DFT results

formula, case, functional, remark, binding energy offset of the hafnium 4f7/2 photoemission peak from the substrate's own peak [eV], Hf 4f7/2 initial-state shift vs. the substrate line [eV], relaxation contribution to the Hf 4f7/2 chemical shift with respect to the substrate peak [eV]
"HfO2(001) (monoclinic, clean surface)", "surface Hf atom (bonded to 4 O, and to 3 F of the adsorbate; 0.8 Å below the adsorbate-free surface's top heavy atom) beside reacted MoF6 (split into F4Mo (on Hf and O) and 2 × F (on Hf)), 0.95 nm⁻² coverage", r2SCAN ΔSCF on r2SCAN+rVV10 geometries, "its lab check passed, but had no case like this; the surface is metastable, as it has a lower form; other products may be lower; less sure for a transition metal in a compound", 0.30, 0.01, 0.29